{"formula": "BiPd8Te2", "sg": "#8", "xc": "r²SCAN", "bare plasma frequency ω_pl [eV]": 3.42, "root-mean-square Fermi velocity [×10⁵ m/s]": 4.11, "ρ_0 × λ [×10⁻¹⁶ Ω m²]": 18.4, "minimum plasma frequency [eV]": 2.92, "Drude plasma energy (maximum over directions) [eV]": 3.89, "electrical resistivity times electron mean free path (ρ·λ) for transport along the best axis [×10⁻¹⁶ Ω m²]": 14.4}
{"formula": "YRhSn", "sg": "P-62m", "xc": "r²SCAN", "bare plasma frequency ω_pl [eV]": 3.32, "root-mean-square Fermi velocity [×10⁵ m/s]": 3.94, "ρ_0 × λ [×10⁻¹⁶ Ω m²]": 20.1, "minimum plasma frequency [eV]": 2.79, "Drude plasma energy (maximum over directions) [eV]": 4.19, "electrical resistivity times electron mean free path (ρ·λ) for transport along the best axis [×10⁻¹⁶ Ω m²]": 12.9}
{"formula": "CuIrLa2", "sg": "#11", "xc": "r²SCAN", "bare plasma frequency ω_pl [eV]": 3.88, "root-mean-square Fermi velocity [×10⁵ m/s]": 4.37, "ρ_0 × λ [×10⁻¹⁶ Ω m²]": 15.5, "minimum plasma frequency [eV]": 3.31, "Drude plasma energy (maximum over directions) [eV]": 4.43, "electrical resistivity times electron mean free path (ρ·λ) for transport along the best axis [×10⁻¹⁶ Ω m²]": 12.1}
{"formula": "SnGaRh2La", "sg": "#129", "xc": "r²SCAN", "bare plasma frequency ω_pl [eV]": 3.54, "root-mean-square Fermi velocity [×10⁵ m/s]": 3.42, "ρ_0 × λ [×10⁻¹⁶ Ω m²]": 15.2, "minimum plasma frequency [eV]": 2.67, "Drude plasma energy (maximum over directions) [eV]": 3.91, "electrical resistivity times electron mean free path (ρ·λ) for transport along the best axis [×10⁻¹⁶ Ω m²]": 12.3}
{"formula": "In5Zn3Ba2", "sg": "#115", "xc": "r²SCAN", "bare plasma frequency ω_pl [eV]": 4.50, "root-mean-square Fermi velocity [×10⁵ m/s]": 7.24, "ρ_0 × λ [×10⁻¹⁶ Ω m²]": 18.9, "minimum plasma frequency [eV]": 3.70, "Drude plasma energy (maximum over directions) [eV]": 4.85, "electrical resistivity times electron mean free path (ρ·λ) for transport along the best axis [×10⁻¹⁶ Ω m²]": 15.8}
{"formula": "AlPt5Mg4", "sg": "#123", "xc": "r²SCAN", "bare plasma frequency ω_pl [eV]": 5.86, "root-mean-square Fermi velocity [×10⁵ m/s]": 8.41, "ρ_0 × λ [×10⁻¹⁶ Ω m²]": 14.0, "minimum plasma frequency [eV]": 5.82, "Drude plasma energy (maximum over directions) [eV]": 5.92, "electrical resistivity times electron mean free path (ρ·λ) for transport along the best axis [×10⁻¹⁶ Ω m²]": 13.6}
{"formula": "ZrMg6Y2", "sg": "#191", "xc": "r²SCAN", "bare plasma frequency ω_pl [eV]": 3.88, "root-mean-square Fermi velocity [×10⁵ m/s]": 4.49, "ρ_0 × λ [×10⁻¹⁶ Ω m²]": 15.4, "minimum plasma frequency [eV]": 3.25, "Drude plasma energy (maximum over directions) [eV]": 4.91, "electrical resistivity times electron mean free path (ρ·λ) for transport along the best axis [×10⁻¹⁶ Ω m²]": 9.29}
{"formula": "Ru3Ta", "sg": "#221", "xc": "r²SCAN", "bare plasma frequency ω_pl [eV]": 7.90, "root-mean-square Fermi velocity [×10⁵ m/s]": 5.96, "ρ_0 × λ [×10⁻¹⁶ Ω m²]": 4.96}
{"formula": "MnWY2Si2C", "sg": "#8", "xc": "r²SCAN", "bare plasma frequency ω_pl [eV]": 1.79, "root-mean-square Fermi velocity [×10⁵ m/s]": 2.17, "ρ_0 × λ [×10⁻¹⁶ Ω m²]": 35.8, "minimum plasma frequency [eV]": 1.21, "Drude plasma energy (maximum over directions) [eV]": 2.45, "electrical resistivity times electron mean free path (ρ·λ) for transport along the best axis [×10⁻¹⁶ Ω m²]": 19.8}
{"formula": "Rh4NbMg3", "sg": "#47", "xc": "r²SCAN", "bare plasma frequency ω_pl [eV]": 3.75, "root-mean-square Fermi velocity [×10⁵ m/s]": 4.58, "ρ_0 × λ [×10⁻¹⁶ Ω m²]": 17.6, "minimum plasma frequency [eV]": 3.16, "Drude plasma energy (maximum over directions) [eV]": 4.12, "electrical resistivity times electron mean free path (ρ·λ) for transport along the best axis [×10⁻¹⁶ Ω m²]": 15.2}
{"formula": "Al2Pd3Nb", "sg": "#123", "xc": "r²SCAN", "bare plasma frequency ω_pl [eV]": 6.34, "root-mean-square Fermi velocity [×10⁵ m/s]": 6.31, "ρ_0 × λ [×10⁻¹⁶ Ω m²]": 8.25, "minimum plasma frequency [eV]": 5.42, "Drude plasma energy (maximum over directions) [eV]": 6.75, "electrical resistivity times electron mean free path (ρ·λ) for transport along the best axis [×10⁻¹⁶ Ω m²]": 7.10}
{"formula": "Mn2EuO8", "sg": "#164", "xc": "r2SCAN+rVV10", "bare plasma frequency ω_pl [eV]": 0.87, "root-mean-square Fermi velocity [×10⁵ m/s]": 0.93, "ρ_0 × λ [×10⁻¹⁶ Ω m²]": 90.1, "transport spin polarization P_t [%]": 100}
{"formula": "CuSc3C2", "sg": "#194", "xc": "r²SCAN", "bare plasma frequency ω_pl [eV]": 0.42, "root-mean-square Fermi velocity [×10⁵ m/s]": 1.82, "ρ_0 × λ [×10⁻¹⁶ Ω m²]": 646, "minimum plasma frequency [eV]": 0.22, "Drude plasma energy (maximum over directions) [eV]": 0.50, "electrical resistivity times electron mean free path (ρ·λ) for transport along the best axis [×10⁻¹⁶ Ω m²]": 500}
{"formula": "PtRhNiNb", "sg": "#119", "xc": "r²SCAN", "bare plasma frequency ω_pl [eV]": 4.55, "root-mean-square Fermi velocity [×10⁵ m/s]": 3.65, "ρ_0 × λ [×10⁻¹⁶ Ω m²]": 10.7, "minimum plasma frequency [eV]": 4.42, "Drude plasma energy (maximum over directions) [eV]": 4.80, "electrical resistivity times electron mean free path (ρ·λ) for transport along the best axis [×10⁻¹⁶ Ω m²]": 8.88}
{"formula": "TaRuSr2O6", "sg": "#12", "xc": "r²SCAN", "bare plasma frequency ω_pl [eV]": 1.71, "root-mean-square Fermi velocity [×10⁵ m/s]": 2.29, "ρ_0 × λ [×10⁻¹⁶ Ω m²]": 41.1, "minimum plasma frequency [eV]": 1.59, "Drude plasma energy (maximum over directions) [eV]": 1.82, "electrical resistivity times electron mean free path (ρ·λ) for transport along the best axis [×10⁻¹⁶ Ω m²]": 35.9}
{"formula": "Pt8YCa3", "sg": "#160", "xc": "r²SCAN", "bare plasma frequency ω_pl [eV]": 4.52, "root-mean-square Fermi velocity [×10⁵ m/s]": 3.97, "ρ_0 × λ [×10⁻¹⁶ Ω m²]": 10.6, "minimum plasma frequency [eV]": 4.48, "Drude plasma energy (maximum over directions) [eV]": 4.60, "electrical resistivity times electron mean free path (ρ·λ) for transport along the best axis [×10⁻¹⁶ Ω m²]": 10.2}